{"compound": "Sr2AlNbO6", "space_group": "P4/mmm", "method": "DFT-PBEsol", "bulk modulus B_0 [GPa]": 177}
{"compound": "Ga2AlN3", "space_group": "I-4m2", "method": "DFT-PBE", "bulk modulus B_0 [GPa]": 178}
{"compound": "RuNiSi4", "space_group": "R-3m", "method": "MACE-MPA-0 (machine-learned potential)", "bulk modulus B_0 [GPa]": 154}
{"compound": "ordered SnS1.5Se0.5", "space_group": "P3m1", "method": "MACE-MPA-0+D3(BJ) (machine-learned potential)", "bulk modulus B_0 [GPa]": 38}
{"compound": "In3P2As", "space_group": "Imm2", "method": "PBEsol+D3", "bulk modulus B_0 [GPa]": 64}
{"compound": "ordered Sn0.1Si0.9", "space_group": "I-4", "method": "GFN1-xTB (tight binding)", "bulk modulus B_0 [GPa]": 86}
{"compound": "Hf3AlC", "space_group": "Pm-3m", "method": "SevenNet-0 (machine-learned potential)", "bulk modulus B_0 [GPa]": 130}
{"compound": "AgBr", "space_group": "F-43m", "method": "DFT-r2SCAN", "bulk modulus B_0 [GPa]": 32, "measured": "AgBr (Fm-3m): bulk modulus 40.6 GPa"}
{"compound": "W", "space_group": "Im-3m", "method": "DFT (LDA)", "bulk modulus B_0 [GPa]": 345, "measured": "bulk modulus 311 GPa (bcc)"}
{"compound": "ordered Mg0.5Zn0.5O", "space_group": "Cm", "method": "rigid-ion Morse (force field)", "bulk modulus B_0 [GPa]": 134}
{"compound": "ordered Si0.5Ge0.5", "space_group": "P63/mmc", "method": "DFT-PBEsol", "bulk modulus B_0 [GPa]": 82}
{"compound": "Pb2CGe", "space_group": "P-4m2", "method": "PET-OMAD-S (machine-learned potential)", "bulk modulus B_0 [GPa]": 57}
{"compound": "ZrO2", "space_group": "Pca21", "method": "SevenNet-l3i5 (machine-learned potential)", "bulk modulus B_0 [GPa]": 192, "measured": "ZrO2 (ZrO2 type, 7-coordinated, P21/c): bulk modulus 210 GPa"}
{"compound": "HfNbCN", "space_group": "P4/mmm", "method": "PET-MAD-S 1.6 (machine-learned potential)", "bulk modulus B_0 [GPa]": 249}
{"compound": "TaTi2C2Si", "space_group": "P-6m2", "method": "SevenNet-0 (machine-learned potential)", "bulk modulus B_0 [GPa]": 206}
{"compound": "AlBP2", "space_group": "R3m", "method": "PET-OMat-S (machine-learned potential)", "bulk modulus B_0 [GPa]": 104}